DFT results

According to DFT (r2SCAN), polar orthorhombic (Pca21) ZrO2 with Ge on 12.5% of the cation sites, with the dopants clustered on neighbouring sites (stress-free, Zr28Ge4O64 cell, single domain, axis 1 the long one and 3 along the polarization as counted from fluorite) (remark: not checked against measurements) has a stiffness coefficient C11 of 280 GPa, a stiffness coefficient C22 of 375 GPa, a stiffness coefficient C33 of 371 GPa, a stiffness coefficient C23 of 133 GPa, a stiffness coefficient C13 of 81 GPa and a stiffness coefficient C12 of 120 GPa.
According to r2SCAN with semicore states, an O atom (bonded to 1 In, 1 Ga and 2 Zn at 1.86 to 2.44 Å) in a-InGaZnO4 (cooling rate 270 K/ps) (non-defective cell, melt-quench realization 7) (remark: such values missed their lab check; a learned potential made the glass; the sign means little, as η is near 1) has a ¹⁷O C_Q of 2.84 MHz.
At the r2SCAN+rVV10 level, a vacuum-separated ZrO2 (100) slab containing 6 cation planes and constructed from the antipolar orthorhombic structure (space group Pbca) (1 adsorbed H2O per face per 27 Å² surface unit cell, indices based on a 10.1 × 5.3 × 5.1 Å unit cell) (remark: not checked against measurements; sensitive to the arrangement of H) shows a magnitude of the vacuum-level offset between the two faces of 0.00 eV and an IP − IP_bare (each from the bulk valence band edge and averaged over both faces) of -0.74 eV.
According to r2SCAN+rVV10, AlCl3 adsorbed on chlorinated α-Al2O3(0001), with 5.1 terminal Cl and 5.1 bridging OH per nm² (molecular adsorption, coverage 0.73 nm⁻²) has a substrate deformation energy E_def,sub of 0.72 eV, an energy cost of distorting the adsorbate from its free geometry to its adsorbed geometry of 0.36 eV, an interaction energy of the strained adsorbate and surface in the distortion/interaction analysis of -1.82 eV, a non-local van der Waals contribution to the adsorption energy of -0.42 eV, a change in zero-point vibrational energy on adsorption of 0.03 eV and an ω_max of the adsorbate (harmonic) of 600 cm^-1.
According to r2SCAN+rVV10, the band of the Si-N stretch of NH2 bonded to Si (mixed with the motion of the slab's own bonds; one mode per cell) at the reacting site before the step N-H* + SiMe3Cl → N-SiMe2Cl* + CH4 on β-Si3N4(0001) with NH2 and NH coverages of 6.0 and 6.0 nm⁻² (simulation cell of 1.5 nm²) (remark: such values missed their lab check in r2SCAN+rVV10) has a band position (harmonic approximation) of 839 cm^-1 and a harmonic wavenumber with deuterium substituted for hydrogen of 797 cm^-1.
According to DFT (r2SCAN), an O atom (bonded to 3 In; 3.98 Å from the defect) at an O vacancy (charge +2; the missing O was bonded to 3 In and 1 Zn; nearest metals Zn at 2.1 Å, In at 2.5 Å, In at 2.8 Å, In at 2.9 Å and Zn at 3.2 Å) in a-In–Ga–Zn–O with cation ratio In:Ga:Zn = 5:1:3 (remark: not checked against measurements; a learned potential made the glass; includes a lasting rearrangement of the glass; without the cell's charged background, about 0.2 eV higher per unit of positive charge; with the core hole its sign may differ) has an initial-state contribution to the O 1s binding energy shift from the average over O atoms in the defect-free film of -0.34 eV and an initial-state O 1s core-level binding energy shift relative to the same atom in the defect-free structure of -0.11 eV.
At the DFT (r2SCAN) level, a freestanding 0.68 nm (110) film of MoSi2 [#139] (decomposed using atomic-sphere projections, conduction along [1-1-1] at 300 K, film of 3 atomic planes) shows a proportion of the total ballistic conductance G_bal on the Mo and Si atoms of plane 1 from the top of 45.6 %, a proportion of the total ballistic conductance G_bal on the Mo and Si atoms of plane 2 from the top of 8.9 % and a proportion of the total ballistic conductance G_bal on the Mo and Si atoms of plane 3 from the top of 45.5 %.
At the DFT (r2SCAN) level, interstitial H segregated to the tetragonal MoSi2(110)/TiN(111) interface with Ti termination of the TiN (one solute atom per 0.71 nm², with TiN strained 0.9% and 0.6% to fit a 4:9 surface-cell match at 0.1° rotation) (remark: not checked against measurements; an idealized interface, with no sites tried inside the TiN; the conductor would break within itself first) shows an E_seg^FS, interstitial solute from bulk MoSi2 to the TiN fracture surface (negative = bound) of -2.62 eV.
At the DFT (PBEsol) level, P at an interstitial site in B1 MgO (in the most stable geometry along its diffusion pathway) (remark: not checked against measurements) shows a relaxation volume in charge state -1 with the Fermi level at the valence band maximum of 35.4 Å³ and a relaxation volume in charge state -1 with the Fermi level at the conduction band minimum of 25.7 Å³.
At the DFT (PBEsol) level, polar orthorhombic (Pca21) HfO2 with Al on 6.25% of the cation sites and Nb on 6.25% of the cation sites (stress-free, one quasi-random Hf28Al2Nb2O64 cell) (remark: not checked against measurements) shows a B_VRH of 200 GPa and a shear modulus (Voigt–Reuss–Hill average) of 104 GPa.
At the hybrid DFT (HSE06) level, a Ga-for-Hf substitution in ordered Hf0.5Zr0.5O2 [#7] (polar orthorhombic phase, Hf and Zr in alternate (001) planes, charge -2, spin 1/2, about C1 symmetry, nucleus: O with 1 Hf at 2.01 Å, 1 Zr at 2.10 Å and 1 Ga at 2.12 Å, 2.12 Å from the atom with the most spin) (remark: this charge is never the stable one) shows a ¹⁷O A-tensor eigenvalue of smallest magnitude of -51.7 MHz, a ¹⁷O principal hyperfine coupling constant (middle by magnitude) of -52.0 MHz, a ¹⁷O A-tensor eigenvalue of largest magnitude of -69.8 MHz and a core contribution to the ¹⁷O Fermi contact term of 3.86 MHz.
At the RPBE on rescaled r2SCAN geometries level, a free-standing 0.73 nm thick (111) film of Mo [Im-3m] (8 atomic layers, with 5.8 Cl atoms/nm² adsorbed in an ordered layer on the top face) (remark: this method missed its lab check on elements' work functions) shows a (Φ_top + Φ_bottom)/2 of 4.12 eV.